InVO4 (space group I41/a) | PBE0 | computed minimum vertical band gap 3.999 eV
NaLaTi2O6 (space group Fm-3m, cubic) | PBE (remark: doubtful) | CBM effective mass 0.58 m_0
Co2Ni3Cu3 (space group P4mm) | SevenNet-0 (machine-learned potential) | bulk modulus 178 GPa
RuGe2 (space group Cmce, orthorhombic), +1% equibiaxial strain in (001) | r2SCAN | computed bandgap energy 0.00 eV
Fe2Ni2SiP (space group Pmc2_1, orthorhombic) | PBE | magnetization M 0.46 μB per atom
V4HCl (space group P-1, triclinic) | revPBE | electronic DOS in a window of about ±0.2 eV centered on the Fermi energy 0.763 states/eV per atom
Si2CGe (space group R3m), -3% uniaxial strain along [0001] | r2SCAN+rVV10 | computed bandgap energy 0.00 eV
In3Ga2P2As3 (space group R3m), +0.5% biaxial strain in the (0001) plane | PBEsol | atomic volume 25.0 Å^3/atom
VAl (space group P-6m2), +1.5% biaxial strain in the (0001) plane | PBEsol (remark: without LO-TO splitting) | top zone-centre optical mode 368 1/cm
Re3C (space group Cmcm, orthorhombic) | PBEsol | atomic volume 12.2 Å^3/atom
Na4Au2CSe (space group Amm2, orthorhombic) | PBE+D3(BJ) | ΔE_f -0.13 eV/atom
ordered Hf0.25Ti0.75Si (space group Pm, monoclinic), [010] axis strained by +3%, remaining dimensions unchanged | PBE | average nearest-neighbor distance 2.544 Å | shortest bond length from Si to its first coordination sphere 2.451 Å | d_max from Si to its first coordination shell 2.855 Å